DFT-r2SCAN run on L21 Rh2HfAl finished: computed electronic band gap = 0.00 eV
DFT-HSE06 run on Rb6SBr4 (#167) finished: computed electronic band gap = 2.69 eV
DFT-HSE06 run on Bi3InTa4O16 (#1) finished: computed electronic band gap = 4.19 eV
r²SCANh run on La11In8Ga12HfO48 (#22) finished: computed electronic band gap = 0.00 eV
G0W0 with spin-orbit coupling run on Li2CdTiO4 (#119) finished: computed electronic band gap = 3.47 eV
DD-r²SCANH with spin-orbit coupling run on Ba3GeO5 (I4/mcm) finished: computed electronic band gap = 5.81 eV
r²SCAN+rVV10 run on LaCu2Al4Si (#25) finished: computed electronic band gap = 0.00 eV
DFT-HSE06 run on LiCuInGaTe4 (I-4) finished: computed electronic band gap = 1.70 eV
DFT-HSE06 run on Mg2Si5N8 (#4) finished: computed electronic band gap = 3.88 eV
DFT-HSE06 run on CaLaAlO4 (#63) finished: computed electronic band gap = 4.83 eV
DFT-r2SCAN run on Pr2Co2Al (#71) (remark: 4f levels left out) finished: computed electronic band gap = 0.00 eV
DFT-r2SCAN run on Cu8Ga7AlO16 (#1) finished: computed electronic band gap = 0.31 eV
DFT-HSE06 run on AlSb3O6 (#36) finished: computed electronic band gap = 4.09 eV
DFT-r2SCAN run on ZrCo3Ga2 (#164) finished: computed electronic band gap = 0.00 eV
DFT-HSE06 run on orthorhombic BaCl2 (Pnma) finished: computed electronic band gap = 6.35 eV
DFT-HSE06 run on Bi7InV24O72 (C2) finished: computed electronic band gap = 3.97 eV